r²SCAN gives an O atom (bonded to 4 Zn; 3.11 Å from the defect) at an O vacancy with one H 2.6 Å away (charge +1; as H on metal; the missing O was bonded to 1 In and 3 Zn; the metals nearest to the vacant site are Zn at 2.4 Å, Zn at 2.6 Å, Zn at 2.7 Å, In at 2.9 Å and Zn at 3.1 Å) in amorphous In-Zn-O with In:Zn = 1:5 (remark: such values missed their lab check; a learned potential made the glass; includes a lasting rearrangement of the glass) a ¹⁷O quadrupole coupling C_Q (eQV_zz/h) of -2.51 MHz and an asymmetry parameter η of the electric field gradient tensor of 0.80. r²SCAN predicts that non-polar orthorhombic (Pbcn) HfO2 with Ca on 3.12% of the cation sites and W on 3.12% of the cation sites (stress-free, one quasi-random Hf30CaWO64 cell) (remark: not checked against measurements) has a ΔE vs. Pca2_1 of 10.0 meV per formula unit. PBEsol + Kubo-Greenwood gives non-crystalline Ni$_{60}$Al$_{15}$C$_{25}$ (melt-quenched, begun with parallel moments, atoms at rest, two spin channels in parallel) (remark: this method missed its lab check on glasses; some light atoms bonded to each other; a learned potential made the glass) a residual resistivity of 188 uOhm cm. r2SCAN+rVV10 gives a slab model of the monoclinic HfO$_2$ ($\bar{1}$11) surface (P21/c, free-standing, 5 cation layers) (with 1 HF taken up on each face per 44 Å² cell) (remark: not checked against measurements) an effective coordination number (ECN) in cation layer 1 from the surface, top and bottom averaged of 6.2, an effective coordination number (ECN) in cation layer 2 from the surface, top and bottom averaged of 6.8 and an effective coordination number (ECN) in cation layer 3 from the surface, top and bottom averaged of 6.8. PBEsol on r2SCAN+rVV10 geometries gives t-ZrO$_2$(100) (space group P42/nmc) between N-terminated TiN(111) electrodes in short circuit (8 cation planes thick, clamped to the polar phase's lattice, pseudocubic indices, fourfold axis in the plane along the polar phase's long axis, rock-salt TiN strained to fit the film, abrupt single-domain model) (remark: not checked against measurements; an electrode reconstructed; an electrode reconstructed in the reference capacitor) an energy difference ΔE with respect to the equivalent polar-film capacitor of 87 meV per formula unit and an interface-and-field contribution to the energy relative to the polar capacitor of 0.49 J/m². rev-vdW-DF2 with spin-orbit coupling gives an AbA–BcB–CaC–BcB–CaC–BcB-stacked 6-layer WS$_2$ slab (sites lettered from the bottom, anions in capitals) (remark: not checked against measurements) a layer-resolved VBM weight (layer 6, numbered bottom to top) of 4 %, a vacuum-aligned CBM at fractional position 0.53 along Γ→K (top-side vacuum reference) of -4.384 eV, a projected weight of the lowest-energy conduction band state on layer 1 from the bottom of 17 %, a projected weight of the lowest-energy conduction band state on layer 2 from the bottom of 24 %, a projected weight of the lowest-energy conduction band state on layer 3 from the bottom of 20 % and a projected weight of the lowest-energy conduction band state on layer 4 from the bottom of 24 %. r²SCAN gives an O atom (bonded to 1 Ga and 3 Zn; 3.68 Å from the defect) at an O vacancy (charge +2; the missing O was bonded to 1 In, 2 Ga and 1 Zn; nearest metals In at 2.2 Å, Ga at 2.3 Å, Ga at 2.3 Å, Zn at 2.4 Å and Ga at 3.2 Å) in a-InGaZnO (In:Ga:Zn = 1:2:1) (remark: not checked against measurements; a learned potential made the glass; includes a lasting rearrangement of the glass; without the cell's charged background, about 0.2 eV higher per unit of positive charge; with the core hole its sign may differ) an initial-state O 1s core-level binding energy shift relative to the O average in the defect-free film of 0.18 eV and an initial-state contribution to the O 1s binding energy shift, referenced to the same atom with no defect present of -0.27 eV. r²SCAN predicts that interstitial H in amorphous In-Al-Zn oxide (In:Al:Zn = 3:1:2) (mean over sites) (remark: a learned potential made the glass; not checked against measurements; the RPA puts such levels lower in energy) has a (+1/-1) transition level below the conduction band minimum (only hydride configurations counted for charge -1) of -1.04 eV. r2SCAN+rVV10 gives a free-standing rutile (P42/mnm) GeO$_2$(110) slab with 4 cation layers (2×1 cell, with 2 HF taken up on each face per 36 Å² cell) (remark: not checked against measurements) a cation-plane spacing d(1–2), numbered from the outermost plane, mean of top and bottom of 3.114 angstrom and a cation-plane spacing d(2–3), numbered from the outermost plane, mean of top and bottom of 3.110 angstrom. PBEsol ΔSCF on r2SCAN+rVV10 geometries predicts that an F atom (bonded to Ta; one of 3 alike) of intact adsorbed TaF5 on adsorbate-free CoSi$_2$(111) cut to expose an intact Si-Co-Si sandwich layer (coverage 0.91 per nm²) (remark: its lab check passed, but had no case like this; partly dissociated, with a bond stretched by over 18%) has a binding energy of the F 1s photoemission line (zero at the Fermi level, calibrated using one measured line) of 684.99 eV. HSE predicts that interstitial O near the interface of Al2O3 on Al0.25Ga0.75N(0001) (3.8 Å into the amorphous Al2O3 from interface 1, the Ga face, (0001), of Al0.25Ga0.75N against Al2O3, bonded to 2 Al + 1 O at charge 0, bonded to 3 Al at charge -2) (remark: one site in one model; a metastable level; this method missed its lab check) has a (-1/-2) charge transition level above the VBM of amorphous Al$_2$O$_3$ of 1.93 eV and a depth of the (-1/-2) defect level below the conduction band edge of amorphous Al$_2$O$_3$ of 3.51 eV. TASK predicts that gallium interstitial near the heterointerface of an amorphous Al$_2$O$_3$ film on amorphous InGaZn$_4$O$_7$ (0.2 Å into the amorphous Al2O3 from interface 1, bonded to 4 O at charge +3, bonded to 3 O + 2 Zn at charge +1) (remark: one site in one model; a metastable level in HSE06; the same calculation in HSE06 missed its lab check) has a (+2/+1) charge transition level above the VBM of amorphous InGaZn$_4$O$_7$ of 1.38 eV.